DFT results

r2SCAN meta-GGA gives the [1-210]-tilt symmetric grain boundary on (20-21) in hcp-Ti a shortest Ti-Ti distance of 2.66 Å.